DFT results

rev-vdW-DF2 gives solid Mn(hfac)2(H2O)2 (molecular crystal, space group C2/c, 2 formula units per primitive cell, an ordered model of a disordered crystal) a mean Mn-O bond length of 2.153 Å, a shortest intermolecular O-H contact of 1.79 Å, a shortest intermolecular C-H contact of 2.69 Å, a shortest intermolecular O-O contact of 2.73 Å and a shortest intermolecular Mn-O contact of 3.63 Å.